With DD-r²SCANH, we obtain for BeZnS₂ in I4̄2d a theoretical band gap of 4.62 eV.